1. hexagonal close-packed Os (10-11)/orthorhombic AlInN2 (010) [wurtzite (10-10)]: r2SCAN+rVV10 shortest distance across 2.21 Å, interface dipole 1.30 eV
2. NaCl-type TbTe (100)/cubic HfO2 (111): r2SCAN+rVV10 shortest distance across 2.34 Å, interface dipole 0.61 eV